We ran PBE+D3(BJ) on antifluorite Li2S (Fm-3m) (at 3 GPa) and found that its theoretical electronic band gap is 4.64 eV.